First-principles data

DFT-r2SCAN gives Mg₂CdHgZnS₅ in Cm (remark: doubtful) a mh* (harmonic average over directions) of 0.546 m0.

DFT (LDA) predicts that Rb₂NaRhI₅Br in Cm has a mh* (harmonic average over directions) of 0.918 m0, a frequency of the highest optical mode at Γ in the computed cell of 235.3 cm⁻¹ and an energy relative to the composition-weighted average of Rb₂NaRhBr₆ and Rb₂NaRhI₆ in their P-3m1 forms of 1.428 meV atom⁻¹.

LDA (VWN) predicts that Sr₂CdO₃ in I4/mmm (remark: doubtful) has a mh* (harmonic average over directions) of 1.220 m0.

BEEF-vdW gives MgZn₃Se₂Te₂ in Pm a mh* (harmonic average over directions) of 0.230 m0.

mBJ gives Bi₄Se₃O₄ in Amm2 a mh* (harmonic average over directions) of 0.531 m0.

DFT-PBEsol gives Lu2BiSbO8 in C2 a mh* (harmonic average over directions) of 2.938 m0, a polycrystalline shear modulus in the Voigt-Reuss-Hill approximation of 67.54 GPa, a Hill Young's modulus EH of 176.4 GPa, a frequency of the highest optical mode at Γ in the computed cell of 673.9 cm⁻¹, an energy relative to the composition-weighted average of LuBiO₄ and LuSbO₄ in their C2/c forms of 6.719 meV atom⁻¹ and a Poisson's ratio from the Hill-averaged bulk and shear moduli of 0.306.

PBEsol+D3(BJ) predicts that AlSiO3 in P-31m has a mh* (harmonic average over directions) of 0.827 m0.

DFT-PBEsol predicts that Mg₅ZnS₂Te₄ in P3m1 has a mh* (harmonic average over directions) of 0.456 m0, a polycrystalline shear modulus in the Voigt-Reuss-Hill approximation of 14.33 GPa, a Hill Young's modulus EH of 38.67 GPa, a C11 of 66.85 GPa and a C12 of 31.80 GPa.